Calculated properties

YMg2Ni9 intermetallic [R-3m], (0001) slab, outermost layer Ni, subsurface Mg by r2SCAN → work function 3.6 eV
Cu2MgSiSe3S [Pmn21], random-alloy phase by HSE06 → gaps to the conduction edge at other points (near k = (0, 0, 0.39)) 2.66 eV
ZnAl10O16 [R3m], (11-20) surface, ending in half a plane of Al4O8 over ZnAl6O8, from the bulk band edges by r2SCAN → ionization energy 7.4 eV
thallium scandium fluoride TlScF4 [C2/c], neutral Tl monovacancy (V_Tl), in the thallium-rich limit by r2SCAN → defect formation energy 3.6 eV
magnesium iron fluoride MgFeF4 [C2/c], neutral F monovacancy (V_F), 8f site at (0.18, 0.2, 0.18), F-rich conditions by r2SCAN+U → change of net moment 1 μB
NiGeO3(10-14) surface [R-3], outermost layer O, subsurface 2 O, from the bulk band edges by HSE06 → ionization energy 8.4 eV
nickel zinc germanide Ni2ZnGe [Fm-3m], (100) slab, outermost layer 2 Ni, subsurface ZnGe by r2SCAN → work function 4.7 eV
CuSrSF [P4/nmm], H in an interstitial position (H_i) by r2SCAN with HSE06 band edges → transition level above valence band (+1/0) 1.33 eV, transition level below conduction band (+1/0) 1.54 eV, transition level above valence band (0/-1) 1.55 eV, transition level below conduction band (0/-1) 1.32 eV